Simulation summary

wurtzite AlN (P63mc), Li on Al's site next to a vacancy of N, charge -2, spin 1/2, about Cs symmetry, nucleus: Al with 3 N at 1.92 to 1.96 Å, 2.99 Å from the atom with the most spin, mean of 2 alike
functional: DD-PBE0 on HSE06 geometries
remark: the isotropic part lacks core polarization
isotropic ²⁷Al hyperfine coupling a: 86.1 MHz
axial ²⁷Al hyperfine coupling b (A∥ = a + 2b): 13.6 MHz

α-alumina, ruthenium interstitial, charge -1, spin 1/2, about C1 symmetry, nucleus: Al with 4 O at 1.78 to 2.00 Å and 1 Ru at 2.28 Å, 2.28 Å from the atom with the most spin
functional: DD-PBE0 on HSE06 geometries
remark: this charge is never the stable one; the isotropic part lacks core polarization
isotropic ²⁷Al hyperfine coupling a: -22.1 MHz
axial ²⁷Al hyperfine coupling b (A∥ = a + 2b): 1.16 MHz

zircon (ZrSiO$_{4}$), oxygen vacancy adjacent to an aluminum-for-silicon substitution, charge 0, spin 1/2, about Cs symmetry, nucleus: Al with 3 O at 1.71 to 1.72 Å, part of the defect and with the most spin
functional: PBEsol on HSE06 geometries
remark: the isotropic part lacks core polarization
isotropic ²⁷Al hyperfine coupling a: 285 MHz
axial ²⁷Al hyperfine coupling b (A∥ = a + 2b): 23.7 MHz